Relaxed structures from a DFT study of these cases:
- Ca on Ga's site with added H near the interface of Si3N4 on the polar faces of GaN
- Ca on Ga's site near the interface of Si3N4 on the polar faces of GaN

They can include metastable forms and reference structures, such as a clean host or a free molecule. Learned potentials proposed many of the starting structures, and made any amorphous part.

A periodic cell (CaGa74H22N146Si50), relaxed in r2SCAN:
293
Lattice="11.4786 0 0 -0.4415 11.4701 0 -0.2932 -0.2245 23.9293" pbc="T T T"
H 7.233 10.335 0.012
N 10.16 1.236 0.437
N 0.033 6.631 0.542
N 9.184 4.405 0.679
N 1.688 0.436 0.825
N 6.992 1.973 0.783
N 3.838 2.719 0.834
N 0.764 3.568 0.831
N 6.131 4.985 0.757
N 3.062 5.777 0.844
N 2.169 8.862 0.813
N 10.538 9.64 0.771
N 4.303 11.098 0.778
N 8.305 7.358 0.918
N 5.26 8.082 0.871
N 7.415 10.416 1.001
Ga 8.735 2.504 1.243
Ga 0.405 1.681 1.346
Ga 1.792 7.033 1.342
Ga 10.136 7.846 1.338
Ga 9.232 10.978 1.304
Ga 6.525 0.285 1.441
Ga 3.372 0.907 1.446
Ga 5.691 3.176 1.4
Ga 10.95 4.873 1.407
Ga 7.845 5.561 1.445
Ga 4.752 6.267 1.401
Ga 0.843 10.187 1.369
Ga 2.585 4.091 1.455
Ga 6.993 8.623 1.527
Ga 3.918 9.343 1.478
N 0.357 1.747 3.317
N 8.793 2.515 3.257
N 10.967 4.828 3.324
N 1.705 7.094 3.323
N 10.107 7.854 3.305
N 0.819 10.13 3.344
N 9.218 10.948 3.283
N 6.528 0.209 3.389
N 3.475 0.956 3.392
N 5.653 3.265 3.36
N 2.572 4.01 3.397
N 7.871 5.548 3.363
N 4.816 6.324 3.371
N 6.993 8.622 3.43
N 3.913 9.372 3.395
Ga 1.684 0.46 3.972
Ga 10.092 1.251 3.973
Ga 7.012 2.004 3.955
Ga 3.901 2.739 4.02
Ga 0.808 3.508 3.985
Ga 9.21 4.274 3.972
Ga 6.098 5.034 4.006
Ga 3.028 5.812 3.973
Ga -0.034 6.595 3.972
Ga 8.332 7.339 3.971
Ga 5.228 8.091 4.043
Ga 2.127 8.866 4
Ga 10.535 9.668 3.957
Ga 7.448 10.434 3.982
Ga 4.341 11.165 4.047
N 1.693 0.477 5.932
N 10.095 1.252 5.925
N 7.01 1.997 5.925
N 0.82 3.508 5.942
N 9.217 4.292 5.929
N 6.107 5.037 5.949
N 3.027 5.81 5.94
N -0.042 6.571 5.913
N 8.32 7.347 5.908
N 2.145 8.872 5.94
N 10.535 9.679 5.936
N 7.436 10.421 5.924
N 3.905 2.751 5.969
N 5.23 8.102 5.979
N 4.337 11.169 5.989
Ga 10.107 7.885 6.413
Ga 7.867 5.556 6.542
Ga 6.554 0.218 6.593
Ga 3.443 0.976 6.62
Ga 0.38 1.728 6.617
Ga 8.765 2.504 6.585
Ga 5.672 3.248 6.587
Ga 2.583 4.029 6.595
Ga 10.998 4.777 6.568
Ga 4.786 6.311 6.593
Ga 1.722 7.096 6.575
Ga 7.005 8.641 6.557
Ga 3.899 9.379 6.605
Ga 0.853 10.172 6.612
Ga 9.184 10.955 6.593
H 9.781 6.527 8.024
N 10.012 7.467 8.342
N 8.75 2.531 8.536
N 5.662 3.246 8.537
N 11.012 4.756 8.54
N 7.854 5.554 8.496
N 4.801 6.303 8.544
N 1.749 7.105 8.528
N 6.998 8.656 8.512
N 3.933 9.365 8.545
N 0.976 10.182 8.52
N 9.088 11.022 8.489
N 6.51 0.223 8.553
N 3.453 1.002 8.574
N 0.388 1.715 8.592
N 2.581 4.032 8.557
Ga 9.203 4.298 9.141
Ga 5.239 8.099 9.148
Ga 10.067 1.232 9.188
Ga 6.991 1.993 9.184
Ga 3.902 2.764 9.218
Ga 0.848 3.482 9.241
Ga 6.113 5.008 9.159
Ga 3.038 5.806 9.202
Ga 0.067 6.508 9.185
Ga 8.2 7.332 9.169
Ga 2.178 8.894 9.223
Ga 7.42 10.455 9.184
Ga 4.305 11.163 9.173
Ga 1.723 0.434 9.276
Ca 10.497 9.516 9.342
N 10.066 1.26 11.138
N 9.205 4.365 11.061
N 6.152 5.009 11.109
N 3.01 5.823 11.149
N -0.056 6.681 11.077
N 8.374 7.421 11.058
N 5.261 8.066 11.086
N 4.286 11.112 11.114
N 6.998 1.98 11.156
N 3.906 2.784 11.176
N 0.834 3.549 11.236
N 2.146 8.862 11.196
N 7.451 10.419 11.167
N 1.736 0.45 11.278
N 10.57 9.802 11.642
Ga 6.488 0.171 11.719
Ga 8.781 2.576 11.702
Ga 10.968 4.885 11.665
Ga 7.88 5.642 11.731
Ga 4.805 6.27 11.714
Ga 7.006 8.626 11.732
Ga 0.356 1.722 11.849
Ga 5.679 3.238 11.783
Ga 1.693 7.084 11.839
Ga 10.111 7.948 11.848
Ga 3.937 9.303 11.761
Ga 3.505 0.988 11.857
Ga 2.607 4.069 11.929
Ga 9.143 11.034 11.958
Ga 0.937 10.14 12.096
H 0.207 1.544 13.389
N 6.104 -0.015 13.548
H 3.839 1.155 13.454
N 8.944 2.947 13.559
N 10.807 5.185 13.596
N 8.074 5.76 13.644
N 5.012 6.104 13.608
N 6.993 8.27 13.612
N 9.994 7.766 13.707
N 2.949 4.276 13.806
N 1.407 7.135 13.761
N 4.071 8.679 13.757
N 5.579 3.145 13.861
N 9.014 0.009 13.972
H -0.01 4.505 14.004
N 1.619 9.827 14.006
H 6.548 3.386 14.098
Si 9.154 4.564 14.09
H 4.274 9.617 14.138
Si 8.393 7.393 14.188
Si 5.498 7.608 14.208
Si -0.202 6.81 14.305
Si 4.558 4.648 14.358
H 0.451 2.646 14.468
Si 2.4 8.337 14.507
H 9.314 10.974 14.509
Si 5.56 1.32 14.558
Si 6.947 11.184 14.639
Si 8.817 1.72 14.732
N 0.554 3.388 15.168
N 7.227 1.382 15.284
Si 2.177 3.897 15.276
Si 0.903 10.592 15.28
N 1.513 0.802 15.518
N 10.673 10.631 15.693
N 3.372 2.727 15.849
N 9.21 4.325 15.758
N 4.644 0.439 15.908
N 10.087 1.831 15.926
N 5.693 7.641 15.919
N 8.461 7.837 15.888
N 6.585 10.167 15.937
N -0.377 6.769 16.047
N 4.712 4.824 16.091
Si 10.616 3.451 16.188
N 2.807 8.03 16.193
Si -0.112 0.795 16.291
Si 3.016 1.167 16.287
H 9.045 5.112 16.372
N 1.957 5.244 16.41
Si 7.036 8.581 16.457
Si 9.81 7.572 16.918
Si 4.379 7.918 16.919
N 1.292 10.026 16.923
Si 5.266 10.856 16.927
Si 4.542 3.33 16.983
H 6.415 2.04 17.058
Si 3.455 5.385 17.209
Si 0.508 5.734 17.178
Si -0.363 10.19 17.316
N 4.251 9.567 17.548
N 11.076 4.195 17.63
Si 2.514 9.159 17.621
N 5.696 2.346 17.721
H 6.816 6.038 17.846
N 2.59 1.345 17.934
N -0.149 0.309 18.015
N 10.307 8.905 17.956
N 9.402 6.423 18.107
N 4.072 6.685 18.114
N 6.858 0.111 18.179
N 3.502 3.991 18.202
N 7.085 8.759 18.166
H 2.04 0.606 18.345
N 0.611 6.733 18.61
H 8.743 2.129 18.654
Si 7.928 5.982 18.806
Si 2.671 2.724 18.939
Si 7.373 10.352 18.89
N 9.637 2.194 19.134
Si 10.061 3.874 19.065
Si 5.918 1.264 19.154
N 8.355 4.415 19.343
Si 10.36 0.675 19.429
Si 10.57 6.5 19.39
N 2.112 8.838 19.352
N 8.979 10.66 19.516
Si 6.503 8.117 19.731
Si 10.113 9.287 19.658
Si 4.282 6.266 19.836
N 4.978 -0.073 19.955
N 1.296 3.02 19.966
Si 1.612 7.258 19.959
N 3.809 2.294 20.126
N 10.927 4.965 20.09
N 5.433 4.892 20.171
N 2.572 5.849 20.285
N 7.5 6.853 20.258
N 9.904 7.762 20.332
N 4.896 7.914 20.285
N 6.639 9.747 20.326
N 6.399 2.463 20.372
Si 7.116 4.025 20.44
N 2.143 0.311 20.512
Si 1.127 4.644 20.619
N -0.026 9.881 20.612
Si 1.72 10.056 20.594
Si 3.776 0.734 20.797
Si 4.896 3.359 20.756
Si 4.782 9.73 20.81
N 10.99 0.928 21.141
Si 1.131 1.59 21.056
H -0.385 10.697 21.125
Si 8.695 7.366 21.479
H 0.171 8.229 21.533
N 0.71 7.363 21.574
N 3.139 9.871 21.686
Si 7.262 10.091 21.922
N 8.363 0.283 22.146
N 7.364 4.295 22.175
N 0.777 4.826 22.327
N 8.207 8.742 22.327
N 4.516 3.635 22.412
N 9.547 6.021 22.367
N 5.532 10.145 22.411
H 7.562 0.824 22.492
N 4.079 0.938 22.473
Si 9.803 1.257 22.499
N 1.676 2.297 22.536
N 10.122 3.031 22.516
H 5.498 6.119 22.557
Si -0.162 6.233 22.652
Si 8.97 4.391 22.834
Si 5.786 4.721 22.937
Si 3.428 2.405 23.043
Si 0.381 3.348 23.04
Si 4.052 10.828 22.961
H 1.937 8.64 23.72
H 10.17 9.398 23.679
H 7.964 7.285 23.836
H 4.996 7.909 23.78

A periodic cell (CaGa74H22N146Si50), relaxed in r2SCAN:
293
Lattice="11.4786 0 0 -0.4415 11.4701 0 -0.2932 -0.2245 23.9293" pbc="T T T"
H 7.24 10.318 0.013
N 10.161 1.233 0.435
N 0.034 6.631 0.539
N 9.184 4.405 0.679
N 1.688 0.433 0.823
N 6.992 1.97 0.78
N 3.839 2.716 0.835
N 0.763 3.568 0.831
N 6.132 4.983 0.758
N 3.061 5.778 0.844
N 2.169 8.86 0.817
N 10.54 9.638 0.77
N 4.303 11.095 0.778
N 8.306 7.357 0.916
N 5.264 8.081 0.877
N 7.418 10.411 1.001
Ga 8.735 2.502 1.247
Ga 10.136 7.845 1.343
Ga 9.235 10.973 1.311
Ga 6.53 0.28 1.442
Ga 0.406 1.679 1.351
Ga 5.694 3.173 1.404
Ga 10.951 4.875 1.414
Ga 4.752 6.266 1.406
Ga 1.79 7.032 1.353
Ga 0.842 10.185 1.377
Ga 3.37 0.904 1.45
Ga 2.585 4.092 1.458
Ga 7.847 5.564 1.452
Ga 6.997 8.618 1.54
Ga 3.918 9.34 1.483
N 0.358 1.746 3.32
N 8.795 2.511 3.257
N 10.969 4.833 3.328
N 1.699 7.093 3.331
N 10.109 7.851 3.299
N 0.817 10.127 3.347
N 9.222 10.942 3.285
N 6.532 0.205 3.389
N 3.475 0.953 3.394
N 5.656 3.265 3.36
N 2.572 4.009 3.398
N 7.875 5.552 3.367
N 4.816 6.322 3.373
N 7.001 8.617 3.44
N 3.914 9.369 3.398
Ga 1.682 0.455 3.977
Ga 10.094 1.244 3.976
Ga 7.014 2.001 3.954
Ga 3.902 2.739 4.018
Ga 0.805 3.511 3.988
Ga 9.212 4.273 3.973
Ga 6.103 5.035 4.01
Ga 3.026 5.813 3.976
Ga -0.045 6.604 3.998
Ga 8.349 7.341 3.997
Ga 5.233 8.089 4.047
Ga 2.125 8.865 4.006
Ga 10.534 9.652 3.977
Ga 7.455 10.431 3.989
Ga 4.344 11.162 4.046
N 1.692 0.471 5.937
N 10.096 1.242 5.929
N 7.01 1.994 5.924
N 0.815 3.513 5.943
N 9.217 4.285 5.923
N 3.028 5.81 5.939
N -0.05 6.576 5.933
N 8.333 7.347 5.927
N 2.142 8.873 5.946
N 10.531 9.653 5.932
N 7.443 10.419 5.931
N 3.906 2.751 5.967
N 6.115 5.038 5.95
N 5.232 8.1 5.981
N 4.341 11.166 5.989
Ga 7.884 5.563 6.549
Ga 6.561 0.213 6.587
Ga 3.446 0.974 6.607
Ga 0.38 1.732 6.606
Ga 8.767 2.502 6.574
Ga 5.676 3.251 6.579
Ga 2.58 4.03 6.587
Ga 10.986 4.793 6.576
Ga 4.788 6.308 6.589
Ga 1.715 7.094 6.578
Ga 10.104 7.864 6.579
Ga 7.012 8.634 6.561
Ga 3.898 9.374 6.601
Ga 0.826 10.159 6.615
Ga 9.205 10.928 6.598
N 8.747 2.543 8.53
N 5.669 3.251 8.533
N 11.008 4.761 8.535
N 7.856 5.559 8.49
N 4.791 6.298 8.541
N 1.726 7.097 8.53
N 10.082 7.749 8.468
N 7.013 8.639 8.515
N 3.936 9.356 8.546
N 0.977 10.195 8.526
N 9.101 11.029 8.498
N 6.518 0.217 8.553
N 3.47 1.008 8.566
N 0.392 1.725 8.59
N 2.584 4.032 8.551
Ga 9.207 4.326 9.107
Ga 6.123 5.022 9.14
Ga -0.054 6.579 9.092
Ga 8.342 7.339 9.077
Ga 5.262 8.087 9.127
Ga 1.743 0.453 9.238
Ga 10.061 1.254 9.156
Ga 6.993 1.993 9.166
Ga 3.909 2.775 9.2
Ga 0.845 3.503 9.221
Ga 3.016 5.814 9.187
Ga 2.168 8.88 9.188
Ga 7.431 10.435 9.155
Ga 4.311 11.154 9.154
Ca 10.543 9.681 9.544
N 9.207 4.362 11.044
N -0.047 6.653 11.045
N 8.358 7.397 11.024
N 10.071 1.251 11.125
N 6.998 1.973 11.148
N 6.143 5 11.099
N 3.007 5.821 11.143
N 5.264 8.056 11.074
N 4.28 11.104 11.104
N 3.906 2.783 11.165
N 0.841 3.533 11.23
N 2.141 8.859 11.185
N 7.453 10.411 11.164
N 1.735 0.443 11.263
Ga 10.977 4.863 11.635
Ga 6.475 0.168 11.704
Ga 8.776 2.587 11.677
Ga 7.865 5.625 11.704
Ga 4.802 6.263 11.7
Ga 7.011 8.604 11.707
Ga 3.95 9.287 11.733
Ga 3.514 0.997 11.838
Ga 0.36 1.722 11.843
Ga 5.678 3.234 11.768
Ga 1.686 7.073 11.816
Ga 10.069 7.77 11.8
Ga 2.61 4.069 11.919
N 10.552 9.793 12.008
Ga 9.045 11.121 12.004
Ga 1.069 10.175 12.131
H 10.468 9.536 13.005
H 3.823 1.151 13.44
H 0.208 1.522 13.382
N 6.103 0.001 13.542
N 8.945 2.943 13.542
N 10.811 5.178 13.58
N 8.075 5.753 13.627
N 5.012 6.103 13.599
N 6.994 8.266 13.597
N 1.402 7.144 13.748
N 9.99 7.745 13.686
N 4.072 8.674 13.745
N 2.946 4.278 13.8
N 5.574 3.145 13.855
N 9.005 0.019 13.979
H -0.008 4.495 13.986
N 1.638 9.833 14.015
H 6.544 3.388 14.089
Si 9.157 4.56 14.071
H 4.273 9.614 14.121
Si 8.38 7.38 14.181
Si 5.499 7.606 14.196
Si -0.195 6.792 14.3
Si 4.555 4.65 14.352
H 0.452 2.642 14.462
Si 2.411 8.325 14.503
H 9.307 10.998 14.529
Si 5.553 1.332 14.556
Si 6.933 11.196 14.643
Si 8.806 1.74 14.736
N 0.554 3.384 15.16
N 7.221 1.392 15.288
Si 2.177 3.898 15.269
Si 0.919 10.598 15.29
N 1.516 0.805 15.517
N 9.209 4.317 15.74
N 10.68 10.629 15.676
N 3.374 2.729 15.843
N 4.642 0.441 15.904
N 10.087 1.831 15.917
N 5.694 7.644 15.909
N 8.462 7.84 15.875
N 6.583 10.171 15.933
N -0.381 6.765 16.038
N 4.71 4.827 16.085
Si 10.617 3.451 16.18
N 2.809 8.026 16.186
Si -0.111 0.796 16.286
Si 3.019 1.172 16.288
H 9.028 5.098 16.358
N 1.953 5.244 16.402
Si 7.035 8.584 16.451
Si 9.806 7.566 16.912
Si 4.382 7.917 16.914
N 1.291 10.02 16.921
Si 5.263 10.859 16.928
Si 4.542 3.335 16.981
H 6.415 2.044 17.059
Si 3.451 5.386 17.205
Si 0.506 5.732 17.175
Si -0.368 10.186 17.308
N 4.248 9.566 17.54
N 11.073 4.195 17.622
Si 2.514 9.153 17.622
N 5.693 2.348 17.719
H 6.815 6.036 17.839
N 2.587 1.348 17.931
N 10.299 8.903 17.945
N -0.154 0.306 18.003
N 9.4 6.419 18.1
N 4.071 6.686 18.108
N 6.852 0.113 18.176
N 3.497 3.993 18.196
N 7.083 8.761 18.159
H 2.045 0.606 18.347
N 0.609 6.735 18.602
H 8.734 2.128 18.664
Si 7.926 5.979 18.803
Si 2.673 2.725 18.939
Si 7.369 10.353 18.887
N 9.639 2.193 19.124
Si 10.059 3.873 19.061
Si 5.91 1.267 19.155
N 8.354 4.412 19.339
N 2.111 8.836 19.348
Si 10.359 0.674 19.427
Si 10.569 6.498 19.386
N 8.978 10.661 19.506
Si 6.503 8.117 19.728
Si 10.108 9.285 19.652
Si 4.281 6.265 19.834
N 4.974 -0.076 19.95
N 1.299 3.019 19.965
Si 1.609 7.256 19.957
N 3.819 2.29 20.115
N 10.929 4.962 20.082
N 5.431 4.89 20.165
N 2.57 5.848 20.278
N 7.499 6.852 20.252
N 9.901 7.761 20.324
N 4.895 7.913 20.279
N 6.638 9.747 20.322
N 6.402 2.462 20.371
Si 7.117 4.024 20.442
N 2.141 0.311 20.507
Si 1.127 4.642 20.619
N -0.028 9.881 20.598
Si 1.718 10.056 20.591
Si 3.775 0.732 20.797
Si 4.897 3.358 20.757
Si 4.78 9.73 20.809
N 10.989 0.927 21.135
Si 1.129 1.589 21.056
H -0.388 10.696 21.114
Si 8.695 7.364 21.477
H 0.167 8.226 21.526
N 0.707 7.361 21.567
N 3.137 9.871 21.681
Si 7.26 10.091 21.921
N 8.362 0.282 22.142
N 7.364 4.296 22.174
N 0.775 4.825 22.323
N 8.206 8.743 22.317
N 4.515 3.633 22.411
N 9.548 6.02 22.361
N 5.529 10.144 22.405
H 7.563 0.821 22.5
N 4.078 0.936 22.47
Si 9.802 1.255 22.504
N 1.676 2.297 22.534
N 10.122 3.03 22.513
H 5.496 6.116 22.555
Si -0.162 6.232 22.656
Si 8.97 4.39 22.837
Si 5.786 4.72 22.942
Si 3.428 2.403 23.047
Si 0.38 3.347 23.042
Si 4.051 10.827 22.963
H 1.936 8.636 23.725
H 10.175 9.398 23.678
H 7.96 7.284 23.834
H 5.003 7.908 23.786

A periodic cell (CaGa74H22N146Si50), relaxed in r2SCAN:
293
Lattice="11.4786 0 0 -0.4415 11.4701 0 -0.2932 -0.2245 23.9293" pbc="T T T"
H 7.245 10.322 0.013
N 10.162 1.232 0.436
N 0.034 6.631 0.54
N 9.185 4.405 0.679
N 1.69 0.433 0.822
N 6.992 1.97 0.777
N 3.84 2.717 0.835
N 0.764 3.568 0.831
N 6.133 4.983 0.759
N 3.062 5.777 0.842
N 2.17 8.861 0.819
N 10.542 9.638 0.772
N 4.304 11.095 0.778
N 8.308 7.357 0.917
N 5.264 8.08 0.875
N 7.419 10.412 1.002
Ga 8.735 2.502 1.249
Ga 10.137 7.847 1.347
Ga 9.237 10.973 1.315
Ga 6.531 0.282 1.443
Ga 0.408 1.679 1.351
Ga 5.695 3.173 1.407
Ga 10.951 4.874 1.416
Ga 4.752 6.266 1.409
Ga 1.792 7.032 1.353
Ga 0.844 10.186 1.38
Ga 3.372 0.904 1.452
Ga 2.587 4.093 1.461
Ga 7.847 5.563 1.453
Ga 6.998 8.618 1.538
Ga 3.921 9.34 1.484
N 0.361 1.75 3.317
N 8.795 2.515 3.257
N 10.97 4.834 3.329
N 1.702 7.093 3.329
N 10.111 7.854 3.302
N 0.819 10.129 3.35
N 9.224 10.944 3.288
N 6.532 0.209 3.389
N 3.478 0.956 3.393
N 5.658 3.267 3.362
N 2.574 4.011 3.4
N 7.876 5.553 3.367
N 4.817 6.323 3.374
N 7.001 8.618 3.437
N 3.917 9.371 3.398
Ga 1.685 0.461 3.975
Ga 10.096 1.25 3.974
Ga 7.015 2.003 3.958
Ga 3.904 2.741 4.022
Ga 0.807 3.514 3.992
Ga 9.213 4.277 3.978
Ga 6.105 5.038 4.014
Ga 3.028 5.814 3.981
Ga -0.041 6.605 3.997
Ga 8.349 7.343 3.997
Ga 2.13 8.864 4.005
Ga 10.536 9.655 3.984
Ga 7.452 10.432 3.987
Ga 4.345 11.164 4.05
Ga 5.235 8.091 4.05
N 1.696 0.482 5.931
N 10.099 1.255 5.922
N 7.012 1.998 5.927
N 0.817 3.517 5.947
N 9.219 4.292 5.928
N 3.031 5.813 5.944
N -0.044 6.577 5.93
N 8.332 7.35 5.924
N 2.15 8.872 5.941
N 10.534 9.658 5.943
N 7.437 10.421 5.924
N 3.909 2.756 5.97
N 6.118 5.042 5.954
N 5.235 8.103 5.983
N 4.34 11.169 5.992
Ga 6.56 0.217 6.591
Ga 3.447 0.979 6.614
Ga 0.382 1.735 6.611
Ga 8.769 2.507 6.58
Ga 5.678 3.255 6.585
Ga 2.583 4.033 6.592
Ga 10.989 4.797 6.583
Ga 7.887 5.569 6.556
Ga 4.791 6.311 6.594
Ga 1.717 7.097 6.583
Ga 10.104 7.857 6.571
Ga 7.015 8.637 6.565
Ga 3.902 9.377 6.607
Ga 0.845 10.168 6.603
Ga 9.195 10.945 6.582
N 8.746 2.556 8.534
N 5.672 3.258 8.54
N 11.014 4.762 8.543
N 7.856 5.566 8.499
N 4.794 6.303 8.547
N 1.728 7.101 8.535
N 10.077 7.714 8.454
N 7.02 8.643 8.519
N 1.036 10.217 8.502
N 9.062 11.075 8.468
N 6.511 0.225 8.555
N 3.474 1.02 8.572
N 0.394 1.725 8.594
N 2.587 4.036 8.557
N 3.947 9.358 8.551
Ga 9.208 4.333 9.111
Ga 6.125 5.027 9.147
Ga -0.049 6.58 9.106
Ga 8.345 7.344 9.091
Ga 5.268 8.091 9.133
Ga 10.059 1.267 9.168
Ga 6.995 1.996 9.172
Ga 3.914 2.782 9.208
Ga 0.848 3.503 9.226
Ga 3.019 5.818 9.189
Ga 2.178 8.884 9.198
Ga 7.426 10.444 9.16
Ga 4.309 11.16 9.157
Ga 1.751 0.462 9.255
Ca 10.549 9.707 9.393
N 8.375 7.407 11.046
N 10.072 1.254 11.132
N 9.21 4.362 11.053
N 6.154 5.008 11.109
N 3.013 5.822 11.147
N -0.054 6.667 11.066
N 5.263 8.063 11.083
N 4.286 11.112 11.109
N 7.001 1.976 11.154
N 3.91 2.785 11.176
N 0.84 3.544 11.237
N 2.141 8.864 11.191
N 7.457 10.414 11.161
N 1.74 0.449 11.284
Ga 10.976 4.88 11.622
Ga 6.492 0.165 11.705
Ga 8.783 2.576 11.682
Ga 7.885 5.64 11.687
Ga 4.807 6.269 11.702
Ga 10.11 7.919 11.736
Ga 7.013 8.614 11.697
Ga 3.939 9.299 11.733
Ga 3.516 0.992 11.832
Ga 0.357 1.723 11.844
Ga 5.686 3.24 11.773
Ga 1.691 7.08 11.803
N 10.558 9.783 11.757
Ga 2.609 4.071 11.919
Ga 9.128 11.044 11.96
Ga 0.952 10.143 12.097
H 0.203 1.542 13.386
N 6.095 -0.031 13.538
H 3.909 1.18 13.464
N 8.944 2.955 13.548
N 10.808 5.203 13.584
N 8.125 5.783 13.62
N 5.018 6.107 13.605
N 6.986 8.275 13.602
N 10.014 7.792 13.717
N 5.572 3.154 13.85
N 2.945 4.281 13.802
N 1.423 7.135 13.756
N 4.071 8.682 13.753
N 8.997 0.023 13.972
H -0.009 4.512 13.989
H 10.222 8.756 13.993
N 1.616 9.815 14.013
H 6.54 3.378 14.103
Si 9.164 4.56 14.081
H 4.281 9.626 14.117
Si 8.327 7.376 14.202
Si 5.486 7.614 14.2
Si 4.556 4.649 14.35
Si -0.13 6.742 14.329
H 0.442 2.648 14.448
Si 5.507 1.311 14.519
Si 2.418 8.339 14.508
H 9.301 11.011 14.515
Si 6.928 11.202 14.637
Si 8.793 1.732 14.725
N 0.544 3.394 15.145
N 7.2 1.395 15.265
Si 2.175 3.892 15.267
Si 0.92 10.592 15.288
N 1.501 0.801 15.518
N 9.213 4.325 15.748
N 10.679 10.601 15.679
N 3.364 2.72 15.843
N 4.625 0.426 15.902
N 10.078 1.824 15.913
N 5.7 7.643 15.914
N 8.473 7.862 15.873
N 6.58 10.175 15.933
N -0.376 6.762 16.046
N 4.706 4.819 16.084
Si 10.615 3.441 16.18
N 2.812 8.024 16.191
Si -0.128 0.78 16.279
Si 3.008 1.163 16.291
H 9.045 5.102 16.373
N 1.95 5.239 16.404
Si 7.03 8.597 16.457
Si 9.808 7.566 16.927
Si 4.384 7.912 16.92
N 1.299 10.024 16.927
Si 5.257 10.859 16.926
H 6.401 2.029 17.045
Si 4.536 3.325 16.976
Si 3.452 5.381 17.204
Si 0.509 5.717 17.191
Si -0.357 10.181 17.318
N 4.254 9.56 17.548
N 11.072 4.185 17.623
Si 2.52 9.152 17.627
N 5.686 2.337 17.712
H 6.816 6.032 17.838
N 2.578 1.345 17.933
N -0.162 0.299 18
N 10.308 8.897 17.953
N 9.398 6.413 18.101
N 4.072 6.679 18.11
N 6.852 0.11 18.176
N 3.495 3.987 18.193
N 7.089 8.758 18.163
H 2.041 0.602 18.354
N 0.607 6.727 18.608
H 8.733 2.121 18.66
Si 7.922 5.973 18.806
Si 2.669 2.721 18.94
Si 7.368 10.352 18.89
N 9.636 2.186 19.124
Si 10.057 3.865 19.065
Si 5.908 1.264 19.152
N 8.353 4.408 19.339
Si 10.357 0.669 19.429
Si 10.567 6.492 19.392
N 2.109 8.831 19.351
N 8.977 10.655 19.51
Si 6.502 8.114 19.732
Si 10.107 9.282 19.661
Si 4.282 6.26 19.835
N 4.972 -0.079 19.949
N 1.296 3.016 19.965
Si 1.609 7.252 19.963
N 3.815 2.288 20.116
N 10.926 4.956 20.083
N 5.431 4.886 20.163
N 2.57 5.844 20.28
N 7.498 6.848 20.252
N 9.899 7.755 20.326
N 4.895 7.91 20.28
N 6.636 9.745 20.323
N 6.399 2.459 20.367
Si 7.116 4.019 20.443
N 2.14 0.307 20.508
Si 1.126 4.638 20.622
N -0.029 9.878 20.604
Si 1.718 10.053 20.595
Si 3.774 0.73 20.797
Si 4.895 3.355 20.756
Si 4.778 9.729 20.81
N 10.988 0.923 21.136
Si 1.128 1.586 21.058
H -0.387 10.695 21.117
Si 8.693 7.36 21.48
H 0.168 8.223 21.528
N 0.706 7.357 21.568
N 3.137 9.869 21.683
Si 7.258 10.09 21.922
N 8.361 0.28 22.143
N 7.364 4.291 22.173
N 0.774 4.823 22.324
N 8.205 8.74 22.316
N 4.515 3.631 22.41
N 9.547 6.017 22.362
N 5.528 10.143 22.405
H 7.563 0.818 22.505
N 4.078 0.935 22.469
Si 9.801 1.252 22.508
N 1.676 2.295 22.534
N 10.122 3.027 22.513
H 5.498 6.112 22.552
Si -0.162 6.23 22.66
Si 8.97 4.387 22.838
Si 5.786 4.717 22.944
Si 3.428 2.401 23.048
Si 0.38 3.345 23.044
Si 4.051 10.826 22.965
H 1.937 8.638 23.727
H 10.178 9.4 23.68
H 7.963 7.282 23.836
H 5.002 7.906 23.785
